[r²SCAN] Gd4PdCd (F-43m): D(EF) = 0.77 per eV per atom